First-principles data

K3ScCl6 in R-3, uniaxial strain ∥ [0001]: +2.4% / r2SCAN meta-GGA (remark: without LO-TO splitting) / maximum zone-center phonon frequency (no LO-TO splitting) 284 1/cm
Cd2SnS4 in I-42m / PET-OMat-S (machine-learned potential) / elastic constant C44 19.01 GPa / maximum phonon frequency at Γ (simulation cell) 330.0 1/cm / isotropic Poisson ratio (VRH) 0.293 / speed of sound (longitudinal, polycrystalline) 3.195 km s⁻¹ / transverse wave speed cT in a polycrystalline solid 1.728 km s⁻¹ / elastic-constant Debye temperature TD 189.6 K
TiTaWMo in Pm / EAM (force field) / volume 16.8 Å3/atom
CsYIn2Br6 in R3, on the lattice of CsLaIn2Br6 / DFT (PBEsol) / lowest q = 0 optical phonon frequency ν_opt (minus sign if imaginary) 29.07 1/cm